DFT results

compound & space group & system & method & typical Zr–Zr nearest-neighbor distance [Å] & typical shortest Zr–Si distance for each Zr atom [Å] & typical Si–Si nearest-neighbor distance [Å] \\
\hline
ZrSi2 & Cmcm & randomly placed Si vacancies, 2.9 per 100 lattice sites, or 4% of the Si sites & PBEsol & 3.51 & 2.68 & 2.48 \\